Computed values

Calculations on BCl3 adsorbed on amorphous Si$_3$N$_4$ film surface with NH$_2$ and NH site densities of 4.3 and 4.3 nm⁻², respectively (slab cell with a surface area of 1.16 nm²) with r2SCAN+rVV10 (remark: includes a surface proton's move; one patch of a glass that a learned potential made; the slab has a lower form) yield a supercell dipole moment change due to adsorption, positive when the positive end points to the vacuum of -1.03 e Å, a ZPE correction to E$_{ads}$ of 0.10 eV and a harmonic adsorption entropy at 250 °C and 1 bar of -178 J/(mol K). With r2SCAN+rVV10, we obtain for tris(tert-butoxy)(hydroxy)silane adsorbed on clean Ru(0001) surface (slab cell with a surface area of 1.01 nm²) (remark: crowded by its periodic images) a supercell dipole moment change due to adsorption, positive when the positive end points to the vacuum of 0.79 e Å, a work function change ΔΦ on adsorption of -1.42 eV, a ZPE correction to E$_{ads}$ of -0.06 eV and a harmonic adsorption entropy at 250 °C and 1 bar of -199 J/(mol K).